Compound, Space group, Theory, Formation energy [eV/atom]
Bi6Sr4O19, "I23, No. 197", DFT (r2SCAN), -1.58
TiZrHfSi4SbSe, "Amm2, No. 38", DFT (r2SCAN), -0.76